O on a lattice site in rhombohedral C60 polymer (carbon) was studied in r2SCAN+rVV10, against HSE06's band edges, where its acceptor charge transition level referenced to the VBM equals 1.00 eV and its deepest defect energy level (above the VBM or below the CBM, whichever is closer) equals 0.32 eV.
BiIn₂Te in R3̄m (face: (1 0 4)) was studied in RPBE (remark: on (10−14)), where its E_pzc from RPBE equals -0.59 V and its areal double-layer capacitance Cdl from DFT-RPBE equals 15.4 μF/cm².
Within hybrid DFT (HSE06), Be₃₁FeO₃₂ in Fmm2 is found to have a theoretical VBM–CBM gap of 4.24 eV.
Within r2SCAN+rVV10, an alumina(0 1 0) slab in Cc (atoms: as cut) is found to have an E_vac − E_VBM (semilocal DFT) of 6.31 eV and an electron affinity at the semilocal level of 1.74 eV. As measured, Al2O3 (amorphous) has an electron affinity of 3 eV.